DFT results

Calculations on KCu₂S₂O₁₀H₂ [C2/m] with DFT (r2SCAN) yield a calculated Eg of 0.61 eV. With r²SCAN+rVV10 with HSE06 band edges, we obtain for Pnma NiSi(111) on Pnma PbBr2(001) (remark: this method failed a lab check: a barrier's change between two metals on one substrate) a barrier height ΦBn of 0.84 eV. With r²SCAN+D3, we obtain for hcp chromium monohydride an isotropic Poisson's ratio of 0.111. With r²SCAN+rVV10 with HSE06 band edges, we obtain for tetragonal Pb₂ZrTiO₆(110) [perovskite (100)] on top of B1 LiF(100) a ΔEv (Pb₂ZrTiO₆ relative to LiF) of 3.65 eV and a ΔEc (Pb₂ZrTiO₆ relative to LiF) of -5.09 eV.